compound; symmetry; system; functional; remark; result
LiCuIn₂Se₄; I4̄; neutral copper monovacancy (V_{Cu}), supercell size: 32 atoms, reference: pure elements; DFT (PBE); doubtful: it includes the strain energy of another functional's geometry; energy of formation 0.40 eV
vulcanite (copper(II) telluride); -; sheet, thickness of 2 layers; PBE+D3(BJ); -; cleaving energy 0.59 J/m2